Simulation summary

BaPb2BrF5 [P4/nmm, No. 129] by r²SCAN => Pb–F nearest-neighbor distance 2.30 Å, Ba–F nearest-neighbor distance 2.78 Å, Pb–Br nearest-neighbor distance 3.45 Å
Sr3LaMn2W2O12 [P1, No. 1], temp. 300 K by r²SCAN+U => lattice component of thermal conductivity (κ_l) 2.7 W m-1 K-1, κ_lat without phonon-isotope scattering 2.7 W m-1 K-1, κ_ph with boundary scattering for 100 nm grains 2.0 W m-1 K-1, lattice thermal diffusivity α_L 1.0 mm²/s, volumetric heat capacity at constant volume 2.59 MJ/(m³ K), heat-capacity-weighted anharmonic linewidth-to-frequency ratio in percent 3.4
BaNi(SO4)2 [C2/m, No. 12] by HSE06 => ε_inf 2.64, refr. index 1.62, Δn 0.042, reflectivity below the band gap 0.057, α_el 13.8 Å³ per formula unit
Ni5(SeO3)4Br2 [P-1, No. 2], temp. 300 K by r²SCAN+U => lattice component of thermal conductivity (κ_l) 2.4 W m-1 K-1, κ_lat without phonon-isotope scattering 2.4 W m-1 K-1, κ_ph with boundary scattering for 100 nm grains 1.7 W m-1 K-1, lattice thermal diffusivity α_L 1.1 mm²/s, volumetric heat capacity at constant volume 2.20 MJ/(m³ K), heat-capacity-weighted anharmonic linewidth-to-frequency ratio in percent 2.6
Sr2CaIn2As4 [C2/m, No. 12] by HSE06+SOC => conductivity-to-relaxation-time ratio (undoped, most conductive direction, 600 K) 0.0085 ×10¹⁸ per Ω m s, conductivity-to-relaxation-time ratio (undoped, most conductive direction, 900 K) 0.17 ×10¹⁸ per Ω m s, σ/τ (no doping, second principal direction, T = 600 K) 0.0065 ×10¹⁸ per Ω m s, σ/τ (no doping, second principal direction, T = 900 K) 0.12 ×10¹⁸ per Ω m s, electrical conductivity divided by relaxation time (undoped, third-best conducting axis, 600 K) 0.0021 ×10¹⁸ per Ω m s, electrical conductivity divided by relaxation time (undoped, third-best conducting axis, 900 K) 0.036 ×10¹⁸ per Ω m s
Cu2NiSiO5 [C2/m] by HSE06 => ε_inf 3.63, refr. index 1.90, Δn 0.082, reflectivity below the band gap 0.097, α_el 11.3 Å³ per formula unit
HfS2 [P21/m, No. 11] by r²SCAN => ΔE_f -1.73 eV atom⁻¹
Sc2(SO4)3 [R-3c, No. 167], p-type transport by HSE06+SOC => S (300 K, doping 1e+18 cm⁻³) 618 uV/K, S (300 K, doping 1e+19 cm⁻³) 421 uV/K, S (300 K, doping 1e+20 cm⁻³) 231 uV/K, S (300 K, doping 1e+21 cm⁻³) 87 uV/K
Li6WN4 [P42/nmc], at 300 K by r²SCAN => phonon frequency below which 50% of the heat is carried 66 cm-1, phonon frequency below which 90% of the heat is carried 279 cm-1
β1-K2ThF6 by r²SCAN (remark: signs depend on the cell's orientation) => SHG tensor component d11 -0.42 pm/V
LaPtCrO6 [P-31c] by HSE06 => ε_inf 8.87, refr. index 2.98, Δn 1.099, reflectivity below the band gap 0.247, α_el 20.2 Å³ per formula unit
YCuF6 [R-3, No. 148] by r²SCAN => u_rms,∥c(Y, 298 K) 0.087 Å, rms displacement of Y perpendicular to c at 298 K 0.098 Å, u_rms,∥c(Cu, 298 K) 0.078 Å, rms displacement of Cu perpendicular to c at 298 K 0.087 Å, u_rms,∥c(F, 298 K) 0.129 Å, rms displacement of F perpendicular to c at 298 K 0.127 Å
rhombohedral La2CoMnO6 by PBEsol+U => largest ω_LO among the polar modes 646 cm-1
CdZnTe2 [P-4m2], electrons by r²SCAN+SOC => maximum power factor per unit relaxation time (PF/τ) at 300 K 1.2 ×10¹⁰ W/(m K² s), maximum power factor per unit relaxation time (PF/τ) at 600 K 3.5 ×10¹⁰ W/(m K² s), maximum power factor per unit relaxation time (PF/τ) at 900 K 11 ×10¹⁰ W/(m K² s)
LaCrOS2 [Pnma, No. 62], temp. 300 K by r²SCAN => median group speed of heat-carrying modes in the direction of poorest heat conduction 2.3 km/s, median lifetime of heat-carrying phonons along the direction of lowest thermal conductivity 23 ps
BaSr2Ca2F10 [I4/mmm, No. 139] by r²SCAN => u_rms,∥c(F, 298 K) 0.101 Å, rms displacement of F perpendicular to c at 298 K 0.104 Å